Computed values

Q: What does r2SCAN give for Al4AuCa2Pt5 [Cmmm, orthorhombic] (+1.5% uniaxial deformation along [001], cell otherwise fixed)?
A: The uniaxial normal stress (compression negative) is 4.117 GPa.

Q: What does SevenNet-l3i5+D3(BJ) (machine-learned potential) give for AcHNaSb [P-6m2, hexagonal] (uniaxial [0001] strain of +2%)?
A: The uniaxial normal stress (compression negative) is 1.637 GPa.

Q: What does PBEsol give for BiTeS [C2/m] (+3.6% uniaxial strain along [010], other dimensions held)?
A: The uniaxial normal stress (compression negative) is 1.789 GPa.

Task: estimate the TM result for CsF6HgY [P312, trigonal] (uniaxial [0001] strain of +1%).
Answer: uniaxial normal stress (compression negative) 0.097 GPa

Task: estimate the AM05 result for inverse perovskite InNTi3 (uniaxial [001] strain of +4.5%).
Answer: uniaxial normal stress (compression negative) 3.333 GPa

Task: estimate the mBEEF result for ordered Mg0.6Zn0.4Te [I-4m2, tetragonal] (uniaxial [001] strain of +0.75%).
Answer: uniaxial normal stress (compression negative) 0.430 GPa

Task: estimate the r2SCAN result for MnIr2 [Cmmm] (+2.4% uniaxial strain along [010]) (remark: doubtful: two programs disagree under PBEsol).
Answer: uniaxial normal stress (compression negative) 6.942 GPa

Q: What does r2SCAN give for Br2CsI4In2Y [P1, triclinic] (uniaxial [001] strain of -1%)?
A: The uniaxial normal stress (compression negative) is -0.062 GPa.

Q: What does r2SCAN give for hexagonal delafossite CuO2Sc (+2% uniaxial deformation along [0001], cell otherwise fixed)?
A: The uniaxial normal stress (compression negative) is 7.508 GPa.

Q: What does TM give for CdAs2 [I4122] (-0.75% uniaxial strain along [110])?
A: The uniaxial normal stress (compression negative) is -0.476 GPa.

Q: What does r2SCAN give for TiAl3-type Ga3Nb (uniaxial [001] strain of +1.6%)?
A: The uniaxial normal stress (compression negative) is 3.960 GPa.

Task: estimate the r2SCAN result for CaSn2 [P-3m1, trigonal] (+4.5% uniaxial deformation along [11-20], cell otherwise fixed).
Answer: uniaxial normal stress (compression negative) 2.840 GPa

Task: estimate the MS-B86bl result for InGa3P3As [Amm2] (+0.5% uniaxial strain along [001]).
Answer: uniaxial normal stress (compression negative) 0.489 GPa

Task: estimate the SCAN+rVV10 result for herzenbergite (tin monosulfide) (uniaxial [010] strain of -2.25%).
Answer: uniaxial normal stress (compression negative) -1.170 GPa

Task: estimate the r2SCAN+D3(BJ) result for Au3Cu [Pm-3m] (-4.5% uniaxial strain along [111]).
Answer: uniaxial normal stress (compression negative) -5.920 GPa

Q: What does r2SCAN give for BiHf2NaO6 [R3, rhombohedral] (+3% uniaxial deformation along [11-20], cell otherwise fixed)?
A: The uniaxial normal stress (compression negative) is 6.540 GPa.

Task: estimate the LDA result for AlBN2 [Pm, monoclinic] (uniaxial [100] strain of +1%).
Answer: uniaxial normal stress (compression negative) 1.443 GPa

Task: estimate the r2SCAN result for CdIn2O6Sn [R3, rhombohedral] (+3% uniaxial deformation along [1-100], cell otherwise fixed).
Answer: uniaxial normal stress (compression negative) 7.841 GPa